First-principles data

With LDA, we obtain for Fe₂NiAlC (space group P4/mmm, #123) a C13 of 125.8 GPa, a C33 of 451.3 GPa, a C44 of 86.31 GPa, a largest local magnetic moment (spin contribution) of 0.596 μ_B, a MAE (positive for easy axis) of -0.031 meV per atom and a uniaxial magnetocrystalline anisotropy constant K_u (positive for easy axis) of -0.510 MJ/m³.
With PBEsol, we obtain for TiIr₂Ga (space group I4/mmm, #139) a C13 of 195.0 GPa, a C33 of 372.6 GPa, a C44 of 119.3 GPa, a Poisson's ratio (Voigt–Reuss–Hill average) of 0.306, an aggregate compressional wave velocity V_P of 5.248 km/s and a polycrystalline transverse sound velocity of 2.773 km/s.
Calculations on NbS₂ (space group R-3m, #166) with r2SCAN+D3(BJ) yield a C13 of 11.87 GPa, a C33 of 53.21 GPa, a C44 of 6.17 GPa and a Poisson's ratio (Voigt–Reuss–Hill average) of 0.288.
Calculations on NbSe (space group P6₃/mmc, #194) with r²SCAN yield a C13 of 125.3 GPa, a C33 of 291.7 GPa, a C44 of 146.2 GPa, a Poisson's ratio (Voigt–Reuss–Hill average) of 0.274, an aggregate compressional wave velocity V_P of 5.773 km/s and a polycrystalline transverse sound velocity of 3.222 km/s.